Simulation summary

## nickel-doped HfO2, antipolar orthorhombic phase (Pbca), 9.38% of cation sites doped, 4.69% of oxygen sites vacant as compensation, stress-free, one quasi-random Hf29Ni3O61 cell
HSE06 on r2SCAN+rVV10 geometries results
remark: not checked against measurements; an electronic state is unsure
calculated energy gap (counting any defect levels): 3.93 eV

## gaseous Mo(CO)4(PMe3), name: tetracarbonyl(trimethylphosphine)molybdenum
r2SCAN-D4//ωB97X-D3(BJ) results
remark: not checked against measurements
VIE: 7.63 eV
IE_ad: 7.40 eV
EA_v: 1.29 eV
electron affinity (adiabatic): 1.55 eV
vertical detachment energy of the anion: 1.75 eV

## F-terminated Si(100)-(2×1) (one F per dimer atom), etch step (*Si)SiF3 + HCl(g) → *SiH + SiClF3(g) (HCl breaking the last Si-Si back bond; once the site has reacted with 2 F2), 1.18 nm² cell
HSE06-D3(BJ)//r2SCAN+rVV10 with a CCSD(T) cluster correction results
remark: not checked against measurements; may include the relief of strain in an etched pit
reaction energy ΔE_r (free reactants → free products): -1.09 eV
relative energy of the adsorbed product state (separated reactants = 0): -1.47 eV
desorption energy of the gas-phase product: 0.38 eV

## Si:HfO2 (monoclinic P21/c, 12.5% cation substitution, dopants clustered on adjacent sites), stress-free, Hf28Si4O64 cell
LDA results
remark: not checked against measurements; the monoclinic phase is strongly distorted
smallest pseudocubic lattice constant: 4.975 angstrom
intermediate edge length of the pseudocubic cell: 5.013 angstrom
maximum pseudocubic lattice parameter: 5.268 angstrom

## clean W(110) surface, reaction Ta(NtBu)(NMe2)3 → C10H26N4Ta* + H* (by C-H scission; Ta(NtBu)(NMe2)3 = (tert-butylimido)tris(dimethylamido)tantalum) at a full inhibitor layer of (dimethylamino)trimethylsilane (bound by SiMe3(NMe2) → SiC5H14N* + ½ H2; 2.0 per nm²), 1.48 nm² cell, gas at 10 Pa
transition-state theory on rev-vdW-DF2//r2SCAN+rVV10 results
remark: not checked against measurements; assumes that the H is carried off; the inhibitors move aside, over an unknown barrier; with estimated vibrations
log10(net TOF / s⁻¹) at 150 °C, without competing reactions: -15.8
log10(net TOF / s⁻¹) at 250 °C, without competing reactions: -14.1
log10(net TOF / s⁻¹) at 350 °C, without competing reactions: -12.9

## reaction RuCp2* → Ru(cyclo[CCHCHCHCH])(Cp)* + H* on Ru(0001) precovered with 1.9 (Cp) per nm², 1.59 nm² cell
rev-vdW-DF2 results
remark: this method missed its lab check on clean surfaces' barriers
activation energy from the adsorbed reactant: 0.06 eV

## gas-phase dissociative electron attachment e⁻ + InH(NMe2) → In(NMe2) + H⁻
r2SCAN-D4//ωB97X-D3(BJ) results
remark: not checked against measurements
thermochemical threshold E_th(0 K): 0.51 eV

## gaseous SnMeEt, name: ethyl(methyl)tin
ωB97M-V without VV10//ωB97X-D3(BJ) results
dipole moment μ: 0.37 D

## a-InGaZnO (In:Ga:Zn = 5:1:3), In atom (bonded to 5 O; to 6 O without the defect; 2.89 Å from the defect) at interstitial H (charge -1; as H on metal; nearest metals Zn at 1.7 Å, In at 1.9 Å, In at 2.9 Å, Zn at 3.1 Å and In at 3.5 Å)
r²SCAN results
remark: such values missed their lab check, which had only other elements; a learned potential made the glass; usually not the lowest form at this charge; includes a lasting rearrangement of the glass
C_Q (e²qQ/h) of ¹¹⁵In: 307 MHz
quadrupolar asymmetry: 0.53

## HfO2/SiO2 bilayer on (110) silicon, O atom (bonded to 2 Si at 1.60 to 1.69 Å with an angle of 140°; 3.3 Å from the defect's centre; 0.7 Å into the amorphous SiO2 from the Si/SiO2 interface at the channel's upper face) at a Si dangling bond (backed by three Si, a centre of the Pb family) (charge -1; 0.4 Å into the Si from the Si/SiO2 interface at the channel's upper face) in a stack
r2SCAN ΔSCF on HSE06 geometries results
remark: atoms' shifts narrowly missed their lab check; one small model of the interface
O 1s core-level shift (CLS) referenced to the same atom in the defect-free cell: -0.46 eV

## Sb-doped monoclinic ZrO2 (P21/c) with Sb on 18.8% of cation sites and charge-compensating vacancies on 4.69% of O sites, stress-free, one quasi-random Zr26Sb6O61 cell
r2SCAN+rVV10 results
Z*(Sb), mean: 4.14 e
Z*(Zr), mean: 5.40 e
Z*(O), mean: -2.71 e

## Al(Me-amd)(CH3) adsorbed on Al-terminated θ-CuAl2(001), Me-amd: N,N'-dimethylacetamidinate
RPBE//rev-vdW-DF2 results
remark: the same calculation in rev-vdW-DF2 missed its lab check
E_f (vs. Al(s), CH4(g), NH3(g), H2(g)): 4.87 eV

## rutile germanium oxide, Ga atom occupying a Ge lattice site (Ga_Ge), charge -1, no free-carrier scattering, 1e20 defects/cm³, averaged over directions
r2SCAN + T-matrix and Boltzmann transport results
remark: this method missed its lab check on dopants that give free carriers; the defect's scattering is probably a little low
phonon thermal conductivity at 300 K with mean free paths limited to 20 nm by boundary scattering: 14.8 W m-1 K-1
phonon thermal conductivity at 300 K with mean free paths limited to 100 nm by boundary scattering: 27.2 W m-1 K-1
phonon thermal conductivity at 300 K with mean free paths limited to 1000 nm by boundary scattering: 42.0 W m-1 K-1

## RhF on Rh(111) with 6.0 preadsorbed N atoms per nm², 1.01 nm² cell
rev-vdW-DF2 results
remark: the layer has a lower arrangement that the search missed
shortest Rh_ads–Rh_surf distance: 2.63 angstrom
r(Rh–F) within the adsorbate: 1.90 angstrom

## polar orthorhombic (Pca21) Hf0.5Zr0.5O2 with La on 6.25% of the cation sites and compensating vacancies on 1.56% of the O sites, (111) film at -3% biaxial strain, one quasi-random Hf15Zr15La2O63 cell, uniform polarization reversal with oxygen crossing the cation planes, through Pbcm
r2SCAN+rVV10 results
average volume per cation in the transition-state structure: 32.63 Å^3
calculated energy gap (at the transition state): 3.82 eV

## reaction C6H6* → cyclo[CCHCHCHCHCH]* + H* on Si-terminated tetragonal WSi2(112)
RPBE//rev-vdW-DF2 results
remark: not checked against measurements
ΔE_rxn (species adsorbed separately): -0.82 eV